DFT results

Zr₆NiSi₂ [No. 189] by DFT (r2SCAN) => Drude plasma frequency 3.02 eV, rms Fermi velocity ⟨v_F²⟩^(1/2) 2.67 ×10⁵ m/s, ρ0 × λ 15.3 ×10⁻¹⁶ Ω m², ħω_p,min 1.94 eV, ħω_p (max) 4.46 eV, resistivity–mean free path product along the best axis 7.34 ×10⁻¹⁶ Ω m²
Y₃Ir₂ [No. 167] by DFT (r2SCAN) => Drude plasma frequency 2.87 eV, rms Fermi velocity ⟨v_F²⟩^(1/2) 4.06 ×10⁵ m/s, ρ0 × λ 25.5 ×10⁻¹⁶ Ω m², ħω_p,min 2.83 eV, ħω_p (max) 2.97 eV, resistivity–mean free path product along the best axis 24.2 ×10⁻¹⁶ Ω m²
La₂Co₅B₄ [No. 12] by DFT (r2SCAN) => Drude plasma frequency 2.52 eV, rms Fermi velocity ⟨v_F²⟩^(1/2) 2.52 ×10⁵ m/s, ρ0 × λ 21.4 ×10⁻¹⁶ Ω m², ħω_p,min 2.15 eV, ħω_p (max) 2.99 eV, resistivity–mean free path product along the best axis 16.5 ×10⁻¹⁶ Ω m²
La11Pd4Zn9 [Cmmm] by DFT (r2SCAN) => Drude plasma frequency 2.44 eV, rms Fermi velocity ⟨v_F²⟩^(1/2) 2.75 ×10⁵ m/s, ρ0 × λ 24.8 ×10⁻¹⁶ Ω m², ħω_p,min 1.70 eV, ħω_p (max) 3.26 eV, resistivity–mean free path product along the best axis 14.5 ×10⁻¹⁶ Ω m²
ScMn₇Fe₅ [No. 8] by DFT (r2SCAN) => Drude plasma frequency 2.04 eV, rms Fermi velocity ⟨v_F²⟩^(1/2) 1.94 ×10⁵ m/s, ρ0 × λ 27.5 ×10⁻¹⁶ Ω m², ħω_p,min 1.81 eV, ħω_p (max) 2.18 eV, resistivity–mean free path product along the best axis 24.7 ×10⁻¹⁶ Ω m²
CaGa [Pnma] by DFT (r2SCAN) => Drude plasma frequency 2.87 eV, rms Fermi velocity ⟨v_F²⟩^(1/2) 3.88 ×10⁵ m/s, ρ0 × λ 24.4 ×10⁻¹⁶ Ω m², ħω_p,min 2.74 eV, ħω_p (max) 2.93 eV, resistivity–mean free path product along the best axis 21.8 ×10⁻¹⁶ Ω m²
ScZrSn2 [P2/c] by DFT (r2SCAN) => Drude plasma frequency 1.80 eV, rms Fermi velocity ⟨v_F²⟩^(1/2) 3.17 ×10⁵ m/s, ρ0 × λ 50.6 ×10⁻¹⁶ Ω m², ħω_p,min 1.73 eV, ħω_p (max) 1.88 eV, resistivity–mean free path product along the best axis 45.6 ×10⁻¹⁶ Ω m²
Pd₃PtIn₂Te₆ [No. 164] by r2SCAN+rVV10 => Drude plasma frequency 3.31 eV, rms Fermi velocity ⟨v_F²⟩^(1/2) 5.52 ×10⁵ m/s, ρ0 × λ 27.2 ×10⁻¹⁶ Ω m², ħω_p,min 3.00 eV, ħω_p (max) 3.46 eV, resistivity–mean free path product along the best axis 25.8 ×10⁻¹⁶ Ω m²
half-Heusler ZrNiSb by DFT (r2SCAN) => Drude plasma frequency 4.49 eV, rms Fermi velocity ⟨v_F²⟩^(1/2) 5.12 ×10⁵ m/s, ρ0 × λ 12.7 ×10⁻¹⁶ Ω m²
CaY4Pd5 [P4/mmm] by DFT (r2SCAN) => Drude plasma frequency 5.53 eV, rms Fermi velocity ⟨v_F²⟩^(1/2) 6.84 ×10⁵ m/s, ρ0 × λ 11.6 ×10⁻¹⁶ Ω m², ħω_p,min 5.36 eV, ħω_p (max) 5.61 eV, resistivity–mean free path product along the best axis 10.9 ×10⁻¹⁶ Ω m²
CaYZn₂Al₂ [No. 164] by DFT (r2SCAN) => Drude plasma frequency 4.11 eV, rms Fermi velocity ⟨v_F²⟩^(1/2) 5.90 ×10⁵ m/s, ρ0 × λ 17.9 ×10⁻¹⁶ Ω m², ħω_p,min 4.10 eV, ħω_p (max) 4.13 eV, resistivity–mean free path product along the best axis 17.0 ×10⁻¹⁶ Ω m²
Y8SiTe4Se3 [R-3m] by r2SCAN+rVV10 => Drude plasma frequency 3.13 eV, rms Fermi velocity ⟨v_F²⟩^(1/2) 5.20 ×10⁵ m/s, ρ0 × λ 27.7 ×10⁻¹⁶ Ω m², ħω_p,min 2.40 eV, ħω_p (max) 3.44 eV, resistivity–mean free path product along the best axis 23.3 ×10⁻¹⁶ Ω m²